First-principles data

PBEsol gives Pb1 Th1 (Fm-3m) an Allen–Dynes logarithmic average frequency of 9.3 meV and a λep⟨(ħω)²⟩ of 12 meV². PBEsol predicts that I2 La2 Te1 (R-3m) has an Allen–Dynes logarithmic average frequency of 7.3 meV, a London penetration depth λL in the clean limit of 85 nm, a superconducting coherence length in the clean limit of 3193 nm and a λep⟨(ħω)²⟩ of 39 meV². PBEsol gives Al4 Ca1 Na1 (F-43m) an Allen–Dynes logarithmic average frequency of 21.5 meV, a London penetration depth λL in the clean limit of 39 nm, a superconducting coherence length in the clean limit of 133 nm, a Fermi-surface variation of the superconducting energy gap Δ of 12 % and a λep⟨(ħω)²⟩ of 360 meV². PBEsol gives I2 La3 Te2 (R-3m) an Allen–Dynes logarithmic average frequency of 7.3 meV, a London penetration depth λL in the clean limit of 78 nm, a superconducting coherence length in the clean limit of 528 nm and a λep⟨(ħω)²⟩ of 49 meV². PBEsol gives ThRhGe (I41md) an Allen–Dynes logarithmic average frequency of 6.7 meV, a London penetration depth λL in the clean limit of 107 nm, a superconducting coherence length in the clean limit of 15 nm, a Fermi-surface variation of the superconducting energy gap Δ of 31 % and a λep⟨(ħω)²⟩ of 133 meV². PBEsol predicts that NaCl-type thorium mononitride has an Allen–Dynes logarithmic average frequency of 23.7 meV, a London penetration depth λL in the clean limit of 36 nm, a superconducting coherence length in the clean limit of 612 nm, a Fermi-surface variation of the superconducting energy gap Δ of 43 % and a λep⟨(ħω)²⟩ of 430 meV². PBEsol predicts that Be2 Co1 Cu2 (I4/mmm) has an Allen–Dynes logarithmic average frequency of 28.9 meV and a λep⟨(ħω)²⟩ of 249 meV². PBEsol gives As1 Ni1 Se1 (P2₁3) an Allen–Dynes logarithmic average frequency of 18.5 meV and a λep⟨(ħω)²⟩ of 118 meV². PBEsol gives rock-salt titanium nitride (Fm-3m) an Allen–Dynes logarithmic average frequency of 36.2 meV, a London penetration depth λL in the clean limit of 32 nm, a superconducting coherence length in the clean limit of 71 nm, a Fermi-surface variation of the superconducting energy gap Δ of 41 % and a λep⟨(ħω)²⟩ of 1252 meV². PBEsol predicts that Pb3 S2 Ta1 (P-6m2) has an Allen–Dynes logarithmic average frequency of 6.4 meV, a London penetration depth λL in the clean limit of 48 nm, a superconducting coherence length in the clean limit of 73 nm, a Fermi-surface variation of the superconducting energy gap Δ of 86 % and a λep⟨(ħω)²⟩ of 147 meV². PBEsol predicts that ThCr2Si2-type BaRh2As2 (I4/mmm) has an Allen–Dynes logarithmic average frequency of 12.8 meV, a London penetration depth λL in the clean limit of 58 nm, a superconducting coherence length in the clean limit of 648 nm, a Fermi-surface variation of the superconducting energy gap Δ of 115 % and a λep⟨(ħω)²⟩ of 122 meV². PBEsol predicts that Ba1 Li1 Pt3 Sr1 (R3m) has an Allen–Dynes logarithmic average frequency of 9.8 meV, a London penetration depth λL in the clean limit of 60 nm, a superconducting coherence length in the clean limit of 1346 nm and a λep⟨(ħω)²⟩ of 80 meV². PBEsol predicts that Ca1 Sr2 (P-3m1) has an Allen–Dynes logarithmic average frequency of 7.3 meV and a λep⟨(ħω)²⟩ of 27 meV².